Computed values

P21/c monoclinic Hf0.5Zr0.5O2 with 6.25% Gd and 6.25% Sc cation-site substitution and 3.12% compensating O-site vacancies, stress-free, one quasi-random Hf14Zr14Gd2Sc2O62 cell
functional: PBEsol
remark: not checked against measurements
shortest pseudocubic lattice parameter: 5.164 Å
intermediate pseudocubic lattice constant: 5.188 Å
longest pseudocubic lattice parameter: 5.318 Å

Tm-doped tetragonal (P42/nmc) ZrO2 with Tm on 18.8% of cation sites and compensating vacancies on 4.69% of O sites, stress-free, one quasi-random Zr26Tm6O61 cell
functional: r2SCAN
remark: not checked against measurements; the tetragonal cell is distorted, and is tetragonal only on average; nearer to cubic than to tetragonal
shortest pseudocubic lattice parameter: 5.148 Å
intermediate pseudocubic lattice constant: 5.150 Å
longest pseudocubic lattice parameter: 5.156 Å

tetragonal (P42/nmc) ZrO2 with La on 12.5% of the cation sites and Nb on 12.5% of the cation sites, stress-free, one quasi-random Zr24La4Nb4O64 cell
functional: HSE06
remark: not checked against measurements; the tetragonal cell is distorted, and is tetragonal only on average
shortest pseudocubic lattice parameter: 5.156 Å
intermediate pseudocubic lattice constant: 5.166 Å
longest pseudocubic lattice parameter: 5.250 Å

Gd-doped m-Hf0.5Zr0.5O2 (P21/c), 6.25 cat% Gd, with 1.56% compensating O vacancies, clamped to the polar phase's (001) plane at +1% biaxial strain, in its own lowest orientation, one quasi-random Hf15Zr15Gd2O63 cell
functional: PBEsol
remark: not checked against measurements
shortest pseudocubic lattice parameter: 5.103 Å
intermediate pseudocubic lattice constant: 5.267 Å
longest pseudocubic lattice parameter: 5.312 Å

t-Hf0.5Zr0.5O2 (space group P42/nmc) with uncompensated vacancies on 3.12% of the O sublattice, stress-free, one quasi-random Hf16Zr16O62 cell
functional: PBEsol
remark: not checked against measurements
shortest pseudocubic lattice parameter: 5.051 Å
intermediate pseudocubic lattice constant: 5.052 Å
longest pseudocubic lattice parameter: 5.163 Å

Sc-doped tetragonal (P42/nmc) ZrO2 with Sc on 6.25% of cation sites and compensating vacancies on 1.56% of O sites, clamped to the polar phase's (001) plane at -3% biaxial strain, in its own lowest orientation, one quasi-random Zr30Sc2O63 cell
functional: PBEsol
remark: not checked against measurements
shortest pseudocubic lattice parameter: 4.898 Å
intermediate pseudocubic lattice constant: 5.089 Å
longest pseudocubic lattice parameter: 5.196 Å

Sr-doped tetragonal (P42/nmc) Hf0.5Zr0.5O2 with Sr on 3.12% of cation sites and compensating vacancies on 1.56% of O sites, clamped to the polar phase's (111) plane at -3% biaxial strain, in its own lowest orientation, one quasi-random Zr16Hf15SrO63 cell
functional: LDA
remark: not checked against measurements; the tetragonal cell is distorted, and is tetragonal only on average
shortest pseudocubic lattice parameter: 5.065 Å
intermediate pseudocubic lattice constant: 5.072 Å
longest pseudocubic lattice parameter: 5.168 Å

tetragonal (P42/nmc) ZrO2 with uncompensated vacancies on 4.69% of the O sites, stress-free, Zr32O61 cell
functional: PBEsol
remark: not checked against measurements
shortest pseudocubic lattice parameter: 5.061 Å
intermediate pseudocubic lattice constant: 5.062 Å
longest pseudocubic lattice parameter: 5.158 Å